Simulation summary

r2SCAN predicts that PaPu2Zn6 [R-3m] has a Re ε_r at 633 nm wavelength of -3.2 and an ε_2 at 633 nm of 32.
r²SCAN+SOC predicts that Li8Sb2Se [Immm] has a bandgap (r2SCAN, SOC included) of 1.04 eV.
r2SCAN predicts that PtRu2Ta [P4/mmm] has an ε_2 at 3 eV excluding the intraband (Drude) term of 31 and an ε_2 at 5 eV excluding the intraband (Drude) term of 12.
r2SCAN predicts that Mg3Zr4 [P6_3/m] has an ε_2 at 0.5 eV excluding the intraband (Drude) term of 67, an ε_2 at 0.75 eV excluding the intraband (Drude) term of 63, an ε_2 at 1 eV excluding the intraband (Drude) term of 49, an ε_2 at 1.25 eV excluding the intraband (Drude) term of 39, an ε_2 at 1.5 eV excluding the intraband (Drude) term of 28 and an ε_2 at 2 eV excluding the intraband (Drude) term of 23.
r2SCAN predicts that Au3Ba2Si [Pmm2] has an ε_2 at 0.5 eV excluding the intraband (Drude) term of 37, an ε_2 at 0.75 eV excluding the intraband (Drude) term of 21, an ε_2 at 1 eV excluding the intraband (Drude) term of 17, an ε_2 at 1.25 eV excluding the intraband (Drude) term of 17, an ε_2 at 1.5 eV excluding the intraband (Drude) term of 17 and an ε_2 at 2 eV excluding the intraband (Drude) term of 15.
r2SCAN predicts that Cu3GaLa2Zn4 [P-4m2] has an ε_2 at 3 eV excluding the intraband (Drude) term of 7.4 and an ε_2 at 5 eV excluding the intraband (Drude) term of 7.1.
r²SCAN+rVV10 predicts that Mo3S6Se2W [P-6m2] has a bulk modulus B of 57 GPa.
r2SCAN predicts that EuF6KRb2 [P2_1/c] has an E_VBM − E_VBM(opposite spin) of 2.01 eV and a conduction band edge splitting ΔE_c between spin channels of 3.73 eV.
r2SCAN predicts that Cu2InO4Y [P-3m1] has an elastic tensor component C11 of 185 GPa, an elastic tensor component C12 of 75.4 GPa, an elastic tensor component C13 of 100 GPa, an elastic tensor component C33 of 312 GPa, an elastic tensor component C44 of 15.5 GPa and an elastic tensor component C14 of -1.8 GPa.
r²SCAN+rVV10 predicts that Br4Os [Pbca] has a m_e* (DOS) of 9.1 mₑ, an effective density of states in the conduction band at 300 K of 6.9e+20 per cm³, an energy offset of the next same-spin conduction band of 0.00 eV, a m_h* of 6.7 mₑ, a m_h* (DOS) of 6.3 mₑ and an effective density of states in the valence band at 300 K of 3.9e+20 per cm³.
r²SCAN+U gives NaO6PuRa2 [Fm-3m] a volume of 16.2 Å^3/atom.
r²SCAN+rVV10 predicts that RbCmSiS4 [Pnma] has a zz component of the Rb electric-field-gradient tensor in its principal axis system of 3.02 ×10²¹ V/m², an EFG asymmetry (Rb) of 0.20, a magnitude of e²qQ/h at the Rb site of 9.76 MHz, a max. NQR freq. (Rb) of 4.91 MHz, a zz component of the Si electric-field-gradient tensor in its principal axis system of -1.11 ×10²¹ V/m² and an EFG asymmetry (Si) of 0.17.
r2SCAN predicts that Am2Ge2O7 [Fd-3m] has an elastic tensor component C11 of 329 GPa, an elastic tensor component C12 of 139 GPa and an elastic tensor component C44 of 108 GPa.
r²SCAN+rVV10 gives Br3Cl6I2Sb [C2/m] a magnitude of e²qQ/h at the I site of 105 MHz and a max. NQR freq. (I) of 29.0 MHz.
HSE06 gives CoO4P [I-4] a calculated smallest direct band-gap energy E_g,dir of 3.22 eV.
r2SCAN gives GaMgNbRu [F-43m] an average Bader volume per Mg atom of 5.1 Å3, an average Bader volume per Nb atom of 16.5 Å3, an average Bader volume per Ru atom of 22.5 Å3 and an average Bader volume per Ga atom of 17.2 Å3.